Computed values

orthorhombic Zn$_{2}$GeSiN$_{4}$ [No. 31] by r2SCAN, from the elastic constants -> compressional wave speed in the polycrystal 7.93 km s⁻¹, polycrystalline transverse sound velocity 4.48 km s⁻¹, Debye temperature θ$_{D}$ calculated from elastic constants 668 K
cubic Mn$_{4}$Cu$_{3}$SrO$_{12}$ [No. 204] by r2SCAN+U+rVV10 -> bulk elastic modulus 224 GPa
orthorhombic samarium orthoaluminate by r2SCAN+rVV10 (remark: 4f levels left out) -> calculated energy gap 5.03 eV
orthorhombic SnPd by r2SCAN -> magnetic moment 0.00 μB/atom
orthorhombic scandium sesquisulfide [No. 70] by r2SCAN -> theoretical density 2.89 g/cm³, ΔE vs. competing phases -126 meV/atom, cohesive energy 5.58 eV/atom [measured: density = 2.89 g/cm³ (Sc2S3 type, orthorhombic, 298 K), cohesive energy = 5.71 eV per atom (heats of formation)]
orthorhombic NbTiB [No. 63] by r2SCAN -> theoretical density 6.42 g/cm³, ΔE vs. competing phases 74 meV/atom, cohesive energy 6.28 eV/atom, density of states at the Fermi level 0.88 per eV per atom
monoclinic W$_{2}$La$_{2}$O$_{9}$ [No. 14] by r2SCAN+U -> calculated direct band gap 3.81 eV, calculated SOC-corrected band gap 3.77 eV
Sr3CaSi8 [R32], (10-11) surface by r2SCAN -> surface energy σ 0.92 J/m^2